Computed values

With HSE, we obtain for v_In× in YSc₂InN₄ (yttrium scandium indium nitride) (I4̄m2) (-0.75% biaxial strain in the (001) plane, 40-atom supercell) (remark: doubtful: the moment doesn't fit the electron count, so bands are partly filled on this k-mesh) a computed widest DOS gap near the Fermi level EF of 1.181 eV, a computed HOMO-LUMO gap of 0.000 eV, a net magnetic moment of the simulation cell (spin only) of 1.998 μB and a largest local spin magnetic moment μ_spin of 0.215 μB. Calculations on the (110) surface of Hg2SSe (Pmc21) (3.7 Å film) with GGA-PBEsol yield an EA of 4.46 eV.